Computed values

Q: What does ωB97M-V/SMD//B3LYP-D4 with no outer waters give for the aqueous [WO3(C2H4NO2)2]²⁻ ion (distorted octahedral, singlet, ligand bound by 2 amine N and 1 carboxyl O; ligand, in any protonation state: glycinate)?
A: The intrinsic atomic orbital charge on W is 1.94 e, the mean intrinsic atomic orbital charge per glycinate ligand is -0.66 e, the mean intrinsic atomic orbital charge per oxo ligand is -0.87 e and the intrinsic atomic orbital charge on the most positive H is 0.337 e.

Q: What does DFT (r2SCAN) give for vacancy-assisted vanadium migration in RuSi (ruthenium silicide) [Pm-3m] (substitutional on the Ru site, paired with V_Ru)?
A: The Bader charge of V (in the lowest state) is 0.90 e, the magnetic moment of V (in the lowest state) is 1.71 μB, the relaxation volume (in the lowest state) is -4.2 Å³, the shortest V-Si distance (in the lowest state) is 2.54 Å and the shortest V-Ru distance (in the lowest state) is 2.89 Å.

Q: What does r²SCAN+rVV10 give for a C atom (bonded to 2 H, O and C; one of 4 alike) of intact adsorbed Si(OEt)4 on pristine (-111) facet of m-HfO2 (θ = 0.76 nm⁻²)?
A: The bond length C-H is 1.09 Å, the bond length C-O is 1.45 Å, the bond length C-C is 1.51 Å and the height above the adsorbate-free surface's top heavy atom is 2.2 Å.

Task: estimate the DFT (r2SCAN) result for gallium-doped tetragonal Hf0.5Zr0.5O2 (space group P42/nmc) with Ga on 12.5% of its cation sites and compensating vacancies on 3.12% of its O sites (polar-phase (111) in-plane lattice, ε∥ = 0%, this phase in its lowest-energy epitaxial orientation, single quasirandom Hf14Zr14Ga4O62 supercell) (remark: the same calculation in r2SCAN+rVV10 missed its lab check; the tetragonal cell is distorted, and is tetragonal only on average).
Answer: energy relative to the polar Pca21 film -23.9 meV per formula unit

Q: What does rev-vdW-DF2 give for the band of the Mo-O stretch of OH bonded to Mo and Zn (mixed with the skeletal bend at Zn bonded to four O; one mode per cell) at the reacting site after the step O-H* + MoO2Cl2 → O-MoO2Cl* + HCl on hydroxylated wurtzite ZnO(0001) (5.6 bridging OH/nm²) (lateral cell size 1.1 nm²) (remark: the slab has an unscreened polarization field; the product may have lower forms)?
A: The mean length of the stretching bonds is 2.055 Å.

Task: estimate the optB88-vdW//rev-vdW-DF2 result for the reaction Si3H8* → SiH3SiHSiH3* + H* on Si-terminated PtSi(011) (axes b < a < c) precovered with 3.8 CH3 per nm² (1.58 nm² cell) (remark: not checked against measurements).
Answer: reaction energy (each species adsorbed separately) -1.26 eV

Q: What does optB88-vdW//rev-vdW-DF2 give for BH3* → BH2* + H* on acac-precovered Mo(321) (1.8 acac/nm²) (1.67 nm² cell, acac: acetylacetonate) (remark: the same calculation in rev-vdW-DF2 missed its lab check on clean surfaces' barriers; the layer has a lower arrangement that the search missed)?
A: The activation barrier from the adsorbed reactant is 0.06 eV and the reverse activation barrier from the separately adsorbed products is 0.60 eV.

Q: What does LC-ωPBE-D3(BJ)/SMD//B3LYP-D4 give for Si–O scission by H2PO4⁻(aq) at the Si(OH)2-O linkage of the ring cluster Si(OH)2O(SiH2O) representing strained SiO2 (associative attack at 1 molar etchant, with 3 more water molecules included explicitly) (remark: this method missed its lab check)?
A: The Gibbs energy of the reactant complex relative to the separated reactants (25 °C) is -1.7 kJ/mol, the Gibbs energy of the first transition state relative to the separated reactants (Si-O forms, 25 °C) is 5.1 kJ/mol, the Gibbs energy of the intermediate relative to the separated reactants (adduct, 25 °C) is -18.4 kJ/mol, the Gibbs energy of the second transition state relative to the separated reactants (Si-O breaks, 25 °C) is -8.4 kJ/mol and the Gibbs energy of the product complex relative to the separated reactants (25 °C) is -99.6 kJ/mol.

Q: What does hybrid DFT (HSE06) give for interstitial W in α-Al2O3 [R-3c] (charge +2, spin 1, about S6 symmetry, nucleus: Al with 6 O at 1.81 to 2.00 Å, 2.89 Å from the atom with the most spin, mean of 6 alike) (remark: the isotropic part lacks core polarization)?
A: The isotropic ²⁷Al hyperfine coupling a is 4.82 MHz and the axial ²⁷Al hyperfine coupling b (A∥ = a + 2b) is 0.69 MHz.

Q: What does hybrid DFT (HSE06) give for substitutional F on the O site in amorphous In-Ga-O (In:Ga = 1:2) (averaged over sites) (remark: a learned potential made the glass; not checked against measurements; a lower hop is often missed; one hop doesn't show how mobile it is; the sites that gave a value needn't be typical)?
A: The lowest single-hop barrier (charge +1, F moves to another place) is 1.73 eV.

Q: What does ωB97M-V/C-PCM//B3LYP-D4 give for aqueous HF/H3O⁺ cleavage of the B-N bond of the B(NH2)(OH)-NHB(NH2)2 cluster, a model of boron nitride (associative route in 1 M pre-associated etchant with 3 extra explicit solvent waters) (remark: this method missed its lab check; the change with temperature is unreliable; probably overstates the barrier, as another protonated group would leave first; rough, as its top isn't a saddle)?
A: The log10 of the Eyring rate per bond in s⁻¹ (80 °C, 1 mol/L of preassociated etchant) is 3.2.

Task: estimate the DD-PBE0 on HSE06 geometries result for a silicon-vacancy complex in diamond (C) (defect charge 0, electronic spin 1, close to trigonal D3d symmetry).
Answer: net spin on all the C atoms 1.96 electrons and net spin on all the Si atoms 0.04 electrons

Task: estimate the r²SCAN molecular dynamics result for the recoil ejection of AlO from the surface of clean Al(111) + 7.3 O/nm² (AlO kicked as a unit along the outward surface normal, shared ligands included, 8 Al-Al, 1 Al-O and 2 O-Al surface bonds, Al 0.70 Å below the topmost atom, 0.83 nm² supercell, T = 0 K, one 11.66 eV recoil trajectory, fragment taken as the kicked atoms with whatever ligands clung to them, less any lost).
Answer: kinetic energy of the departing fragment along the normal (at 7.49 fs) 10.67 eV, kinetic energy of the departing fragment along the normal (at 15.02 fs) 9.12 eV, kinetic energy of the departing fragment along the normal (at 22.64 fs) 7.51 eV, kinetic energy of the departing fragment along the normal (at 32.08 fs) 5.71 eV, kinetic energy of the departing fragment along the normal (at 43.81 fs) 4.05 eV and kinetic energy of the departing fragment along the normal (at 56.53 fs) 2.71 eV

Q: What does PBE0-D3(BJ)//ωB97X-D3(BJ) give for the gas-phase reaction CoCp2 + Si(NH2)4 → Co(NH2)Cp + Si(NH2)3(cyclo[CHCHCHCHCH]) (second reactant: a molecular model of an amino group; surface modeled: silicon nitride) (remark: not checked against measurements; DFT didn't confirm the whole path; the saddle lies below the separated products; another of the model's groups binds in the highest saddle, which may lie too low; part of the path wasn't followed, so the barrier may be higher)?
A: The transition-state enthalpy at 298 K (relative to the separated reactants, doublet path) is 116.7 kJ/mol.

Q: What does hybrid DFT (HSE06) give for an Al vacancy near the interface of pseudomorphic Al0.5Ga0.5N on GaN(0001) (1.0 Å into the Al0.5Ga0.5N from interface 2, the N face, (000-1), of GaN against Al0.5Ga0.5N, at a site bonded to 4 N) (remark: one site in one model; a metastable level; a broken-symmetry spin state; this method missed its lab check)?
A: The transition level above valence band of GaN (+1/0) is 0.63 eV, the transition level below conduction band of GaN (+1/0) is 2.58 eV, the transition level above valence band of Al0.5Ga0.5N (+1/0) is 1.00 eV and the transition level below conduction band of Al0.5Ga0.5N (+1/0) is 3.15 eV.

Q: What does HISS + transition-state theory with a kT/h prefactor give for a-HfO2/a-InGaZn4O7 interface with a nearby oxygen vacancy (0.2 Å into the amorphous HfO2 from interface 1, total charge +2, reaction: H in the O vacancy + H on a nearby anion → the vacancy + H2) (remark: one path at one site in one model; the vacancy has moved by the end; may include a change elsewhere in the stack; not checked against measurements)?
A: The log10 of the zero-point-corrected reverse rate per second (at 125 °C) is -4.3 and the log10 of the zero-point-corrected reverse rate per second (at 400 °C) is 2.9.